{"compound": "Ti4MoIr3", "space_group": "I4/mmm, #139", "method": "PET-OMat-S (machine-learned potential)", "bulk modulus [GPa]": 210}
{"compound": "Rb2SbSeCl5", "space_group": "I4mm", "system": "+2.25% shear strain between [110] and [001]", "method": "DFT (PBEsol)", "energy relative to the unstrained cell [meV/atom]": 0.359, "shear stress [GPa]": 0.173}